Crystal; System; Theory; Remark; Result
amorphous Ni50Zr50 with one Ni atom replaced by Pt; mean over sites; RPBE on r²SCAN geometries; "not checked against measurements; a learned potential made the glass; only 2 sites gave a value"; substitutional formation energy referenced to bulk Pt and bulk Ni -1.20 eV
O-terminated TiN(111) (1 ML of O on the sites of the next N layer, with H on one third of the O atoms); "surface O atom (bonded to 3 Ti, and to Si of the adsorbate; 0.1 Å above the adsorbate-free surface's top heavy atom) beside the adsorbed product of the step O-H* + SiH3(NiPr2) → O-SiH3* + HNiPr2, coverage 1.08 per nm²"; r²SCAN+rVV10; "an idealized termination; the product may have lower forms"; "d_min(O–Ti) 2.15 Å; longest O–Ti bond length 2.16 Å; O–Si bond length to the adsorbate 1.68 Å"